Simulation summary

an adatom of Al on free-standing monolayer 2H-WSe2 by r2SCAN+rVV10 -> equilibrium charge state at midgap 1 e